First-principles data

Pd<sub>4</sub>Ge (space group No. 2); PBEsol; frequency of the lowest Γ-point optical mode (negative values denote imaginary frequencies): 69.75 1/cm
Cd5Mg2Te7 (space group R3m); MACE-MPA-0 (machine-learned potential); frequency of the lowest Γ-point optical mode (negative values denote imaginary frequencies): 15.58 1/cm
C2N4O4S3 (space group C2/c), at 3 GPa; rVV10; frequency of the lowest Γ-point optical mode (negative values denote imaginary frequencies): 55.48 1/cm
Fe<sub>4</sub>TiHf<sub>2</sub>Ge<sub>4</sub> (space group No. 71); MACE-MPA-0 (machine-learned potential); frequency of the lowest Γ-point optical mode (negative values denote imaginary frequencies): 49.02 1/cm
IrNbBa<sub>2</sub>O<sub>6</sub> (space group No. 225); r²SCAN; frequency of the lowest Γ-point optical mode (negative values denote imaginary frequencies): 122.0 1/cm
CuAlCo<sub>5</sub> (space group No. 107); SevenNet-0 (machine-learned potential); frequency of the lowest Γ-point optical mode (negative values denote imaginary frequencies): 73.00 1/cm
AlLiAuSc (space group No. 216); MACE-MPA-0 (machine-learned potential); frequency of the lowest Γ-point optical mode (negative values denote imaginary frequencies): 150.9 1/cm
La4In5O13 (space group Pbam); SevenNet-0 (machine-learned potential); frequency of the lowest Γ-point optical mode (negative values denote imaginary frequencies): 35.41 1/cm
In<sub>2</sub>Au<sub>4</sub>SbBi (space group No. 69); PET-OMat-S (machine-learned potential) (remark: doubtful: it relaxed to a cell whose proportions differ from the given one's by over 8%); frequency of the lowest Γ-point optical mode (negative values denote imaginary frequencies): 23.86 1/cm
c-ZrO<sub>2</sub>; PBEsol; frequency of the lowest Γ-point optical mode (negative values denote imaginary frequencies): 246.5 1/cm
Hg<sub>2</sub>PoTe (space group No. 123), +3% uniaxial strain along [110]; LDA; frequency of the lowest Γ-point optical mode (negative values denote imaginary frequencies): 10.70 1/cm
Hg<sub>2</sub>BeSSe<sub>2</sub> (space group No. 36); PBEsol; frequency of the lowest Γ-point optical mode (negative values denote imaginary frequencies): 27.54 1/cm
Pd6Au5Cd (space group P2/m); PBEsol; frequency of the lowest Γ-point optical mode (negative values denote imaginary frequencies): 59.71 1/cm
Pt<sub>4</sub>Zr<sub>2</sub>HfAs<sub>4</sub> (space group No. 121); PET-OMAD-S (machine-learned potential); frequency of the lowest Γ-point optical mode (negative values denote imaginary frequencies): 69.78 1/cm
Bi<sub>9</sub>Se<sub>4</sub>S<sub>2</sub> (space group No. 2); PET-OMAD-S (machine-learned potential); frequency of the lowest Γ-point optical mode (negative values denote imaginary frequencies): 31.08 1/cm
Pt<sub>6</sub>MnTa (space group No. 123); PBEsol; frequency of the lowest Γ-point optical mode (negative values denote imaginary frequencies): 87.05 1/cm